{"compound": "monoclinic HfO2", "system": "N(O)-Mg(Hf) associate, charge 0, spin 1/2, on the O site with 3 Hf at a mean 2.08 Å, about C1 symmetry, nucleus: O with 3 Hf at 2.03 to 2.12 Å, 2.63 Å from the atom with the most spin", "method": "r2SCAN on HSE06 geometries", "nuclear quadrupole coupling constant of ¹⁷O [MHz]": -0.56, "atomic spin population (Voronoi partitioning) [electrons]": 0.042}
{"compound": "Mn substituting for Ni at the Σ9 (221)[1-10] symmetric tilt grain boundary in CsCl-type NiAl", "system": "solute on the Ni site 2.8 Å away from the interface plane, boundary area of 0.74 nm² per solute atom", "method": "r²SCAN", "remark": "not checked against measurements", "segregation energy relative to a substitutional site in bulk NiAl (negative = favorable segregation) [eV]": -0.17}